Crystal & Symmetry & Case & Method & Remark & Result \\
\hline
amorphous indium gallium zinc oxide with an atomic ratio of In:Ga:Zn = 2:1:3 & - & O atom (bonded to 1 In and 3 Zn; 2.51 Å from the defect) at an O vacancy (charge 0; the missing O was bonded to 1 Ga and 2 Zn; nearest metals Ga at 1.4 Å, Zn at 1.5 Å, Zn at 2.1 Å, Zn at 3.1 Å and In at 3.5 Å) & HSE06 on r²SCAN geometries & such values missed their lab check; a learned potential made the glass & ¹⁷O quadrupolar coupling constant C_Q -2.29 MHz \\
iridium silicide IrSi & #62 & Mo dopant on an Ir site (Mo$_{Ir}$), chemical potentials bounded by the elemental phases or spontaneous vacancy formation, competing compounds not considered & RPBE on r²SCAN geometries & not checked against measurements & solution energy of Mo under Ir-rich conditions, relative to bulk Mo 1.32 eV; solution energy of Mo under Si-rich conditions, relative to bulk Mo -0.01 eV \\
isolated Co adatom on Ru(0001) under 1.5% biaxial compressive strain & - & - & RPBE & not checked against measurements & lowest-barrier direction's hop activation energy 0.225 eV \\
interstitial hydrogen in amorphous InGaZnO$_4$ & - & Δμ = 0 relative to ½H$_2$, E$_F$ = CBM, sample 1 with 168 atoms & DD-PBE0 & a learned potential made the glass; the activation energy is too high, to judge by measurements & ΔE$_f$(min) + ΔE$_m$(long-range) for charge state +1 0.70 eV \\
polar Pca2₁ phase of Hf$_{0.5}$Zr$_{0.5}$O$_2$ with 6.25 cat.% Al and F on 3.12% of anion sites & - & zero pressure, one Hf$_{15}$Zr$_{15}$Al$_2$O$_{62}$F$_2$ SQS & HSE & not checked against measurements & average ion-clamped dielectric constant ε$_∞$ 4.41 \\
pristine W(110) slab & - & band of the C-H stretch of CH3 bonded to Si and W (the lower in wavenumber of 2 such; 2 modes per cell) at the reacting site after the step SiMe3(NMe2) → SiMe3* + NMe2*, cell area 1.1 nm² & r²SCAN+rVV10 & such values missed their lab check in r2SCAN+rVV10; the product may have lower forms & harmonic frequency ω of the band's lowest-frequency mode 2565 cm⁻¹; ω$_{harm}$ (highest mode of the band) 2586 cm⁻¹ \\
amorphous indium gallium oxide with an atomic In:Ga ratio of 3:1 & - & In atom (bonded to 6 O; 3.68 Å from the defect) at an O vacancy holding two H (charge +2; as one H on metal and a hydroxyl; the missing O was bonded to 3 In and 1 Ga; nearest metals Ga at 2.0 Å, In at 2.1 Å, In at 2.2 Å, In at 2.4 Å and In at 3.6 Å) & HSE06 on r²SCAN geometries & such values missed their lab check, which had only other elements; a learned potential made the glass & ¹¹⁵In quadrupole coupling C_Q (eQV_zz/h) 244 MHz \\
Bi$_3$SbTe$_6$ & #166 & P at an interstitial site (P$_{i}$), chemically ordered alloy & HSE & a lower state may be missing; spin-orbit coupling matters here, and is left out; this method missed its lab check & transition level ε(+3/-1) measured from the VBM 0.39 eV; transition level ε(+3/-1) measured down from the CBM 0.33 eV \\
AlH(CH$_3$)$_2$* → Al(CH$_3$)$_2$* + H* on Al-precovered Al/Ir-terminated IrAl(110) (3.9 Al/nm²) & - & surface cell area 1.02 nm² & optB88-vdW//rev-vdW-DF2 & the same calculation in rev-vdW-DF2 missed its lab check on clean surfaces' barriers; it may split as it lands; no saddle was found on the path & maximum energy along the proposed reaction path, relative to the adsorbed reactant 0.30 eV \\
3C-CSi & - & H at an interstitial site adjacent to a B dopant on a C site (H$_{i}$–B$_{C}$), polytype: 3C, charge: +1, electron spin: 1/2, symmetry: ~C2v & PBEsol on HSE06 geometries & probably depends on the cell's size & total spin population on the B atoms 0.14 electrons; total spin population on the C atoms 0.70 electrons; total spin population on the H atoms 0.01 electrons; total spin population on the Si atoms 0.15 electrons \\
amorphous indium zinc oxide with an atomic In:Zn ratio of 1:5 & - & mean spectrum of 8 random O atoms, pristine, quenched model 2, 1 eV broadening, energies calibrated against the measured ZnO peak & r²SCAN with a full core hole & not checked against measurements; a learned potential made the glass & O K-edge absorption cross section at the 1st of 2 peaks 0.95 Mb; O K-edge absorption cross section at the 2nd of 2 peaks 0.88 Mb \\
surface Mo–N(CH$_3$)$_2$ bond scission, Mo(N(CH$_3$)$_2$)4* → Mo(N(CH$_3$)$_2$)3* + N(CH$_3$)$_2$*, on Mo(110) with 11.4 preadsorbed Si per nm² & - & surface cell area 1.75 nm² & RPBE//rev-vdW-DF2 & the surface itself rearranges; DFT didn't follow the whole path & transition-state level on the energy profile, with the gas-phase reactant as zero 1.02 eV \\
amorphous gallium zinc oxide with an atomic Ga:Zn ratio of 2:1 & - & O atom (bonded to 2 Ga and 1 Zn at 1.84 to 1.96 Å), defect-free, melt-quenched sample 7 & r²SCAN with semicore states & such values missed their lab check; a learned potential made the glass; the sign means little, as η is near 1 & ¹⁷O quadrupolar coupling constant C_Q 3.04 MHz \\
β-Si3N4(0001) with 6.0 F and 6.0 NH per nm² & - & etch step (*N)2(*NH)SiF + HF(g) + HF(g) → (*N)(*NH)SiF2 + *NH + HF(g) (HF breaking the Si-N back bond (to *N), with a second HF as the proton's relay), 1.50 nm² cell & r²SCAN+rVV10 & - & ZPE contribution to E$_{coads}$ of both molecules before reaction 0.16 eV \\
the reaction Ta((CH3)3CN)(N(CH3)2)3(g) + 2 SiH2Cl2(g) → TaSi2(s) + CH3C(CH2)CH3(g) + 2 CH3NCH2(g) + 2 HCN(g) + 7/2 H2(g) + 4 HCl(g) & - & - & ωB97M(2) with measured sublimation enthalpies and rev-vdW-DF2's formation energy of the solid & the same calculation in ωB97M-V missed its lab check & Δ$_r$H(298 K) 8.67 eV \\
zinc telluride ZnTe & #216 & under [100] uniaxial tensile stress & r²SCAN & - & tensile stress (true) at 15% extension 7.83 GPa; tensile stress (true) at 17.5% extension 9.19 GPa; tensile stress (true) at 20% extension 10.5 GPa; tensile stress (true) at 22.5% extension 11.7 GPa; tensile stress (true) at 25% extension 12.8 GPa; tensile stress (true) at 27.5% extension 13.9 GPa \\
ZrSiO4 & I41/amd & vacancy of O next to a vacancy of O, charge +1, spin 1/2, about C2v symmetry, nucleus: O with 1 Si at 1.63 Å and 2 Zr at 2.16 to 2.24 Å, 3.52 Å from the atom with the most spin, mean of 4 alike & r²SCAN on HSE06 geometries & - & ¹⁷O quadrupole coupling constant -2.31 MHz; net spin within the atom's Voronoi cell 0.018 electrons \\
unmodified WO$_3$(001) in the monoclinic phase & - & ordered monolayer of the carboxylic acid C12H22O2 (R-COOH → RCOO* + H*, R = undec-10-enyl, H* on a surface anion), 3.69 × 10¹⁴ molecules/cm², 2 per cell & rev-vdW-DF2 & this kind of calculation missed its lab check; protons moved, so the layer isn't quite the equation's product & coating thickness t (highest atom of the surface before coating to highest atom of the monolayer, H ignored) 10.3 Å \\
bare CoSi$_2$(111) slab whose topmost trilayer is Si–Co–Si & - & C atom (bonded to H and 2 C; one of 5 alike) of intact adsorbed aniline, adsorbate coverage of 0.91 per nm² & PBEsol ΔSCF on r²SCAN+rVV10 geometries & not checked against measurements & core-level C 1s binding-energy shift (relative to C bonded to H and 2 C in gaseous aniline, a mean over 5 such atoms, after adding the adsorbate-free surface's work function) -0.29 eV \\
Pca2₁ HfO$_2$ with Si on 3.12% and Sn on 3.12% of the cation sites & - & unstressed, one Hf$_{30}$SiSnO$_{64}$ SQS, uniform polarization inversion, polar → tetragonal → reversed polar & r²SCAN+rVV10 & the tetragonal structure is distorted & volume per cation site at the transition state 33.34 Å3; calculated band gap E$_g$ (at the transition state) 4.55 eV \\
Ca adatom on freestanding 1H-MoS$_2$ (monolayer) with one Mo atom substituted by Nb & - & - & RPBE on r²SCAN+rVV10 geometries & not checked against measurements & ΔE‡ for passage through the sheet, relative to the landing site 7.97 eV \\
5-layer stack of H-MoTe2 in AbA BcB AbA BcB CaC stacking & - & stacking listed bottom to top, anions in uppercase & LDA & not checked against measurements & valence band edge referenced to the upper vacuum level -5.073 eV; E$_{CBM}$ − E$_{vac}$ (top side) -4.316 eV \\
titanium silicide TiSi$_2$ & #70 & freestanding 0.87-nm-thick (111)-oriented thin film, a < b < c setting, 14 atomic layers, Si-terminated on both faces with the cut 0.28 Å above the next Si layer, ordered Cl adlayer of 4.4 atoms/nm² on the top face & r²SCAN & not checked against measurements; for the clean film: partly reconstructed from the ideal cut & E$_{ads}$ per Cl atom (vs. ½ Cl$_2$, negative = exothermic, ZPE excluded) -2.00 eV \\
BaTiO$_3$ (perovskite, 8 f.u.) with 1 Al-for-Ti and 1 Nb-for-Ti substitutions & - & lowest-energy configuration found, relaxed to zero stress, space group Cm & GGA-PBEsol & not checked against measurements & lowest optical phonon frequency ω(Γ) for the 40-atom cell with no LO-TO correction 97 cm⁻¹; maximum optical phonon frequency at Γ (40-atom cell, LO–TO splitting neglected) 788 cm⁻¹ \\